compound, symmetry, functional, remark, mixing energy relative to Mg₂Zn₄Se₅Te and Mg₂Zn₄S₅Te in the Cm structure [meV/atom]
monoclinic Mg₂S₃Se₂TeZn₄, Cm, SCAN, doubtful: it includes the strain energy of another functional's geometry, -2.616